Within r²SCAN ΔSCF on r²SCAN+rVV10 geometries, a C atom (bonded to 3 H and In; one of 2 alike) of intact adsorbed InMe3 on bare monoclinic HfO2(001) (coverage 0.95 per nm²) (remark: its lab check passed, but had no case like this; the surface is metastable, as it has a lower form) is found to have a C 1s BE (vs. E_vac of the adsorbate-free surface, one-point calibration to experiment) of 289.32 eV.
Within HSE06 ΔSCF on r²SCAN+rVV10 geometries, a C atom (in C3H9O2Si; bonded to 3 H and Si) of the adsorbed product of the step O-H* + SiMe(OMe)3 → O-SiMe(OMe)2* + MeOH on α-cristobalite SiO2(101) with 4.9 single silanols per nm² (coverage 0.61 per nm²) (remark: its lab check passed, but had no case like this; the product may have lower forms) is found to have a C 1s BE (vs. E_vac of the adsorbate-free surface, one-point calibration to experiment) of 290.59 eV.